DFT results

Within LDA, the (010) surface of strontium carbonate (SrCO3) [P21/m] (7.6 Å film) (remark: doubtful: it includes the strain energy of another functional's geometry) is found to have a surface energy per unit area of 0.94 J/m². Within HSE06, the (110) surface of Ag8In3 [C2/m] (11.2 Å film) (remark: doubtful: it includes the strain energy of another functional's geometry) is found to have a surface energy per unit area of 0.85 J/m².